Calculated properties

Compound & Symmetry & Theory & Result \\
\hline
CsIrO₈V₂ & P3̄, trigonal & HSE06 & sizes of the largest moments within atomic spheres (Ir) 0.85 μB \\
CaCoF₆Sr & P3̄1c, trigonal & HSE06 & sizes of the largest moments within atomic spheres (Co) 2.67 μB \\
Li3Sc2TiS6 & C2/m & HSE06 & sizes of the largest moments within atomic spheres (Ti) 0.80 μB \\
manganese tetrafluoride & C2/c, monoclinic & HSE06 & sizes of the largest moments within atomic spheres (Mn) 2.39 μB \\
Co₃FO₅ & Pmn2₁, orthorhombic & HSE06 & sizes of the largest moments within atomic spheres (Co) 0.49 μB; sizes of the largest moments within atomic spheres (O) 0.44 μB \\
Cu₃Ga₂O₁₈Se₆ & P2₁/c, monoclinic & HSE06 & sizes of the largest moments within atomic spheres (Cu) 0.77 μB; sizes of the largest moments within atomic spheres (O) 0.11 μB \\
CeCsO₇Ta₂ & P4/mmm, tetragonal & HSE06 & sizes of the largest moments within atomic spheres (Ce) 0.96 μB \\
CaCuF₆Ni & P4₂nm, tetragonal & HSE06 & sizes of the largest moments within atomic spheres (Ni) 1.75 μB; sizes of the largest moments within atomic spheres (Cu) 0.84 μB \\
Ag₂Cl₆CuMg & P1, triclinic & HSE06 & sizes of the largest moments within atomic spheres (Cu) 0.67 μB \\
Na2InCrF8 & Cmmm & HSE06 & sizes of the largest moments within atomic spheres (Cr) 2.40 μB \\
NaO₂Ti & C2/m, monoclinic & HSE06 & sizes of the largest moments within atomic spheres (Ti) 0.69 μB \\
O₈Se₂Ti₃Y₃ & P2₁/m, monoclinic & HSE06 & sizes of the largest moments within atomic spheres (Ti) 0.62 μB \\
CoCrCl6 & C2 & HSE06 & sizes of the largest moments within atomic spheres (Cr) 2.74 μB \\
K2Mn3(AsO4)3 & C2/c & HSE06 & sizes of the largest moments within atomic spheres (Mn) 4.25 μB \\
Na2SrMnBr8 & P2/m & HSE06 & sizes of the largest moments within atomic spheres (Mn) 3.64 μB; sizes of the largest moments within atomic spheres (Br) 0.11 μB \\
N₂Ti₃ & P3̄m1, trigonal & HSE06 & sizes of the largest moments within atomic spheres (Ti) 0.48 μB \\
C14H12Cl2CuN4S2 & P21 & HSE06 & sizes of the largest moments within atomic spheres (Cu) 0.66 μB \\
BaCuBe2F8 & C2/m & HSE06 & sizes of the largest moments within atomic spheres (Cu) 0.84 μB \\
ScCl & R-3m & HSE06 & sizes of the largest moments within atomic spheres (Sc) 0.36 μB \\
Ca₂O₆SbSr & R3̄, rhombohedral & HSE06 & sizes of the largest moments within atomic spheres (O) 0.16 μB \\
BMnO₃ & C2/c, monoclinic & HSE06 & sizes of the largest moments within atomic spheres (Mn) 3.39 μB \\
F₁₂Rb₄TlZn₃ & Im3̄m, cubic & HSE06 & sizes of the largest moments within atomic spheres (Tl) 0.23 μB \\
Ba4Mn3ThO12 & R-3m & HSE06 & sizes of the largest moments within atomic spheres (Mn) 2.59 μB \\
AgHfO₇Si₂ & C2, monoclinic & HSE06 & sizes of the largest moments within atomic spheres (Ag) 0.54 μB \\